Calculated properties

formula & space group & system & functional & calculated electronic band gap [eV] \\
\hline
C₂H₆Mg & P2₁/c & on the lattice of C2H6Zn & LDA & 2.6 \\